Simulation summary

amorphous InGaZnO4 (cooled at 270 K/ps), O atom (bonded to 2 In, 1 Ga and 1 Zn; 3.98 Å from the defect) at interstitial H (charge -1; as H on metal; nearest metals In at 1.8 Å, In at 1.9 Å, In at 2.6 Å, Zn at 3.2 Å and In at 3.6 Å) | r2SCAN meta-GGA (remark: such values missed their lab check; a learned potential made the glass; usually not the lowest form at this charge) | ¹⁷O C_Q: -3.37 MHz | electric field gradient asymmetry parameter: 0.76